First-principles data

We ran DFT-PBEsol on substitutional Sn on the Au site at the 1/2⟨110⟩ 60° dislocation in Au (space group Fm-3m, #225) (dislocation with b = 1/2⟨110⟩ lying along ⟨110⟩ in the (111) slip plane, defect–image distance 8.7 Å along the line) and found that its distance from Sn to its nearest atom (in the bulk) is 2.90 Å and its Löwdin charge of Sn (in the bulk) is -0.70 e.